DFT results

TaNbC$_2$ (P$\bar{6}$m2), -2.4% (11$\bar{2}$0) biaxial strain by DFT-PBEsol => density of states within about 0.2 eV of the Fermi energy 0.801 states/eV per atom, Fermi-surface average of v$_F$ 3.386 10⁵ m/s
Pd$_3$Ag$_3$Sn$_2$ (Pm) by DFT-PBE => density of states within about 0.2 eV of the Fermi energy 0.446 states/eV per atom
Au$_2$NiAg (F$\bar{4}$3m) by DFT-PBEsol (remark: doubtful) => density of states within about 0.2 eV of the Fermi energy 0.483 states/eV per atom
Ce$_2$GaSb$_4$As (I4mm), -3.6% (001) biaxial strain by DFT-r2SCAN => density of states within about 0.2 eV of the Fermi energy 1.021 states/eV per atom, strain-induced change in total energy 24.10 meV atom⁻¹, mean in-plane normal stress in the tension-positive convention -4.517 GPa
Ag2ZnPbS4 (I-42m), +2.4% biaxial strain in the (100) plane, other dimensions held by DFT-PBEsol (remark: doubtful) => density of states within about 0.2 eV of the Fermi energy 0.320 states/eV per atom
ε-Fe2N-type ditungsten carbide, +1.2% (10$\bar{1}$0) biaxial strain by DFT-PBE => density of states within about 0.2 eV of the Fermi energy 0.586 states/eV per atom
In2NP (R3m) by DFT-PBE => density of states within about 0.2 eV of the Fermi energy 0.121 states/eV per atom
HfZrN$_2$ (P4/mmm), fixed HfTiN$_2$ cell by DFT-PBE => density of states within about 0.2 eV of the Fermi energy 0.284 states/eV per atom, Fermi-surface average of v$_F$ 10.72 10⁵ m/s
Pt$_2$GeSi (Pmc2$_1$), +2% (001) biaxial strain, out-of-plane dimension fixed by DFT (LDA) => density of states within about 0.2 eV of the Fermi energy 0.254 states/eV per atom
L12 Ni$_3$Fe, +1% uniaxial deformation along [001] by DFT (LDA) (remark: doubtful) => density of states within about 0.2 eV of the Fermi energy 0.828 states/eV per atom
Fe2Pt2PdNi (Cm), +3.6% uniaxial strain along [100], other dimensions held by DFT-PBE => density of states within about 0.2 eV of the Fermi energy 0.868 states/eV per atom, spin polarization P close to the Fermi level -54.74 %, max. atomic spin moment m$_s$ 3.018 μB
VMoN$_2$ (P$\bar{3}$m1), +3% uniaxial deformation along [0001] by rSCAN => density of states within about 0.2 eV of the Fermi energy 0.492 states/eV per atom, Fermi-surface average of v$_F$ 4.912 10⁵ m/s